Calculations on Cs<sub>2</sub>MgI<sub>2</sub>Cl<sub>2</sub> [I4/mmm] (uniaxially strained by -0.75% along [100]) with HISS yield a calculated band-gap energy of 5.1 eV.

With HSE06, we obtain for CsCaCO<sub>3</sub>F [P-6m2] a calculated band-gap energy of 6.2 eV.

With LDA, we obtain for BaSrAl<sub>2</sub>Ga<sub>2</sub>O<sub>8</sub> [P-3] (ε<sub>biax</sub> = +1% in the (0001) plane) a calculated band-gap energy of 3.5 eV.

Calculations on TiNb5W2Al4 [I4mm] (+3.6% shear strain between [110] and [001]) with r2SCAN+SOC yield a calculated band-gap energy of 0.0 eV.